When a neutral Si vacancy (site 2 of 2) in LuSi2NbO8 (space group I-4) (48-atom cell) is calculated with r2SCAN, the mean outward relaxation of the nearest neighbours around the defect is 0.230 Å and the max. displacement of host atoms is 0.247 Å.
We ran PET-MAD-S 1.6 (machine-learned potential) on a neutral Ga-on-Sb antisite (next to 4 In) in In4Ga2As3Sb3 (space group Pm) (24-atom cell, from the pure elements) and found that its E_form is 1.15 eV.
We ran HSE06 on Mn3Al10 (space group P63/mmc, hexagonal) (remark: doubtful: it includes the strain energy of another functional's geometry) and found that its formation energy from the elements is -0.02 eV atom⁻¹.
We ran HSE06 on a neutral Rb-on-Ag antisite in RbAg2FeV2O8 (space group P-3) (42-atom cell, from the pure elements) (remark: not the ground state; doubtful: it includes the strain energy of another functional's geometry) and found that its E_form is -1.96 eV.